Calculated properties

* monoclinic Ba₂MgAgAl₄ (space group C2/m, No. 12): AM05 (remark: doubtful: it includes the strain energy of another functional's geometry) mixing enthalpy with respect to R-3m BaAgAl₂ and R-3m BaMgAl₂ 3.922 meV atom⁻¹